First-principles data

formula & space group & case & method & calculated VBM–CBM gap [eV] \\
\hline
LaO$_{9}$ScY$_{4}$ & Cm & - & SCAN & 4.20 \\
MgCdHg4S6 & Cm & +1.6% uniaxial strain along [100] & revM11 & 5.87 \\
Hf$_{2}$Se$_{3}$Te$_{3}$Ti & Cm & - & SCAN & 0.00 \\
Al$_{2}$Mo$_{3}$ & P4/mbm & - & HSE & 0.00 \\